Computed values

KLiThTe3 (P21/m)
functional: r2SCAN+rVV10
K 3p PDOS per atom integrated over occupied states: 6.0
centre of gravity of the occupied K 3p states with respect to the top of the valence band: -13.52 eV
Th 6d PDOS per atom integrated over occupied states: 2.4
Th 5f PDOS per atom integrated over occupied states: 0.6
centre of gravity of the occupied Th 5f states with respect to the top of the valence band: -0.81 eV
Te 5s PDOS per atom integrated over occupied states: 1.7

ordered YSe0.75S0.25 (Cmmm, No. 65)
functional: r2SCAN meta-GGA
elastic constant C11: 137 GPa
elastic constant C12: 26.1 GPa
elastic constant C13: 91.3 GPa
elastic constant C22: 196 GPa
elastic constant C23: 28.9 GPa
elastic constant C33: 136 GPa

CH5ClN6 (P21/c)
functional: r2SCAN meta-GGA
r2SCAN band gap without spin-orbit coupling: 4.36 eV

B1 Mg1 O5 V2 (Pbam, No. 55)
functional: r2SCAN+U
elastic constant C11: 323 GPa
elastic constant C12: 128 GPa
elastic constant C13: 99.0 GPa
elastic constant C22: 377 GPa
elastic constant C23: 85.1 GPa
elastic constant C33: 285 GPa

C16H11N4O3Re (P-1, No. 2)
functional: HSE06 hybrid DFT
calculated energy gap: 2.67 eV

Cu1 Hf2 Pt2 Zn1 (Ibam, No. 72)
functional: r2SCAN meta-GGA
ħω_p: 3.45 eV
root mean square (RMS) electron velocity on the Fermi surface: 4.35 ×10⁵ m/s
bulk resistivity × electron mean free path: 19.0 ×10⁻¹⁶ Ω m²
ħω_p,min: 3.22 eV
maximum Drude plasma frequency: 3.65 eV
ρλ along the most favorable axis: 17.2 ×10⁻¹⁶ Ω m²

Rb2CmTe3O12 (C2/m, No. 12)
functional: r2SCAN meta-GGA
formation energy: -1.59 eV per atom

As1 Ni1 Sc1 (Pnma, No. 62)
functional: r2SCAN meta-GGA
B_0: 138 GPa